Simulation summary

| Crystal | Symmetry | Case | Theory | Result |
|---|---|---|---|---|
| Ni₃In₂S₂ | R3̄m | - | r²SCAN | average volume per atom 16 Å^3/atom |
| ThNiSn | F-43m | - | r²SCAN | formation energy per atom -0.7 eV atom⁻¹ |
| SrHf2N3 | P-3m1 | - | r²SCAN | incompressibility 196 GPa |
| TlPbZrTaO₆ | Ama2 | - | HSE06 | average volume per atom 14 Å^3/atom |
| (104) Fe₃Rh₂Ir₃ surface | P4/mmm | - | r²SCAN | vacuum work function 5.1 eV |
| Gd₂O₂Te (gadolinium oxytelluride) | I4/mmm | temperature: 300 | Boltzmann equation in r2SCAN | mean phonon Γ/ω at room temperature (r2SCAN BTE) 2.13 %; off-diagonal fraction κ_OD/κ_L at room temperature (BTE, r2SCAN) 2.92 % |
| ordered AuCd₀.₇₅Zn₀.₂₅ | Im3̄m | - | r²SCAN | modulus of elasticity in shear 18 GPa; modulus of elasticity 51 GPa |
| Ra₆TmAc(BO₃)₆ | R3̄ | - | PBE0 | density ρ 6.95 g/cm³; signed distance to the hull of all other phases (positive above) 11 meV atom⁻¹ |